orthorhombic AlGa2AsSb2 (space group Imm2, No. 44), -1% (001) biaxial strain by PET-MAD-S 1.6 (machine-learned potential) -> volume per atom 27 Å^3/atom
PbS, sheet by r2SCAN meta-GGA -> electron effective mass m* 0.17 mₑ
trigonal CrNb3Ti2N6 (space group P3m1, No. 156), uniaxial [11-20] strain of +2% by PET-OMat-S (machine-learned potential) -> volume per atom 10 Å^3/atom
MgGeN2 (space group R-3m) by DFT-LDA -> electron effective mass m* 0.39 mₑ
monoclinic C7Si5 (space group C2, No. 5) by GFN1-xTB (tight binding) (remark: without LO-TO splitting) -> maximum zone-center phonon frequency (no LO-TO splitting) 916 cm^-1
trigonal Pb2GeSiO8 (space group P3, No. 143) by DFT (PBEsol) (remark: doubtful) -> hole effective mass (harmonic mean over directions) 4.180 mₑ
rock-salt CaSe (space group Fm-3m, No. 225) by MS2 -> ΔEf -2.1 eV per atom; vs experiment: formation enthalpy = -368.4 kJ/mol
GaAlN2 (space group P3m1), +1.5% biaxial strain in the (0001) plane by DFT (PBEsol) -> hole effective mass (harmonic mean over directions) 0.611 mₑ, strain energy 6.556 meV/atom, average in-plane normal stress (+ tensile, − compressive) 6.257 GPa
CsCl-type AuLi (space group Pm-3m, No. 221) by LAK (remark: doubtful) -> ⟨vF⟩ 9.907 10⁵ m/s
rhombohedral Ga2TeS (space group R-3m, No. 166) by revPBE -> electronic density of states at the Fermi level N(EF) 0.428 states/eV per atom, ⟨vF⟩ 9.414 10⁵ m/s
hexagonal NbAs (space group P-6m2, No. 187) by DFT (PBE) -> density 7.844 g/cm^3, average nearest-neighbor distance ⟨dNN⟩ 2.639 Å, lattice parameter a 3.428 Å, unit-cell parameter c 3.490 Å, mean bond length between the As site and its 6 nearest neighbours 2.639 Å; vs experiment: NbAs (tetragonal, I41md): density = 7.93 g/cm³
orthorhombic Hf2Pb2N3F3 (space group Pmmm, No. 47) by PET-OMat-S (machine-learned potential) -> volume per atom 15 Å^3/atom
glaserite-type K3NaSe2O8 (space group P-3m1), +1.5% uniaxial strain along [1-100] by r2SCAN meta-GGA -> mean ε_trans -0.316 %
tetragonal Zn2Fe4Rb2O7 (space group P4_2/mnm, No. 136) by r2SCAN meta-GGA -> net spin moment 0.0 μ_B/atom
trigonal Zn6SeSTe4 (space group P3, No. 143) by DFT (PBE) -> volume per atom 27 Å^3/atom
PtPdGe (space group I-4m2) by PET-OMat-S (machine-learned potential) -> bulk elastic modulus 155 GPa
trigonal Ga4SeS3 (space group P3m1, No. 156), +1.5% (0001) biaxial strain by PBE+D3(BJ) -> volume per atom 23 Å^3/atom
Mn (space group Im-3m) by DFT (PBEsol) (remark: doubtful) -> structural energy difference ΔE relative to the fcc phase 87.19 meV/atom
MgAl (space group R-3m) by DFT (PBE) -> electronic DOS in a window of about ±0.2 eV centered on the Fermi energy 0.389 states/eV per atom, ⟨vF⟩ 12.54 10⁵ m/s
cubic SnK2Br6 by HSE06@PBE -> computed Eg (direct) 2.225 eV
Y2FeCoO6 (space group P21/c) by PBE+U -> ΔEf -2.8 eV per atom
alpha-TiNBr, +1.5% (001) biaxial strain by PET-OMAD-S+D3(BJ) (machine-learned potential) (remark: without LO-TO splitting) -> maximum zone-center phonon frequency (no LO-TO splitting) 606 cm^-1
Ba2LaNbO6 (space group C2/m), +2% biaxial strain in the (100) plane, other dimensions held by PET-MAD-S 1.6 (machine-learned potential) -> strain energy 11.64 meV/atom, average in-plane normal stress (+ tensile, − compressive) 5.517 GPa
Na14MnNiO9 (space group P3) by PBE+U -> volume per atom 15 Å^3/atom
tetragonal Co2RhW (space group P4/mmm, No. 123) by PET-OMat-S (machine-learned potential) -> isotropic shear modulus μ (Hill approximation) 135.6 GPa, Hill-averaged Young's modulus 345.3 GPa, elastic modulus C11 386.4 GPa, elastic modulus C12 212.5 GPa, elastic modulus C13 180.7 GPa, elastic modulus C33 368.8 GPa
ScCu3In2O6 (space group C2/m) by MACE-MPA-0 (machine-learned potential) -> bulk elastic modulus 115 GPa
SnGeSi2O8 (space group Imm2) by r²SCAN+D3(BJ) (remark: doubtful: it includes the strain energy of another functional's geometry) -> ΔEf -2.4 eV per atom
tetragonal RuTiSr2O6 (space group I4/m, No. 87), -0.8% (001) biaxial strain by AM05 -> electronic DOS in a window of about ±0.2 eV centered on the Fermi energy 0.341 states/eV per atom, spin polarisation of the electronic states near the Fermi level -28.00 %, maximum atom-resolved spin moment 1.269 Bohr magnetons
tetragonal GeBiGaSe4 (space group I-4m2, No. 119) by DFT-LDA -> softest optical mode frequency at q = 0 (negative if unstable) -102.5 cm^-1
Ta6SnGe (space group Pm-3) by DFT (PBEsol) (remark: without LO-TO splitting) -> maximum zone-center phonon frequency (no LO-TO splitting) 198 cm^-1
orthorhombic Ti2SiGe (space group Pmmm, No. 47) by DFT (PBEsol) -> lattice parameter a 3.624 Å, b-axis length 3.764 Å, unit-cell parameter c 4.362 Å, density 5.482 g/cm^3, average nearest-neighbor distance ⟨dNN⟩ 2.612 Å, min. Ge–1NN distance 2.612 Å
Gd2V2Cr2P5 (space group Ibam) by PBE+U -> volume per atom 15 Å^3/atom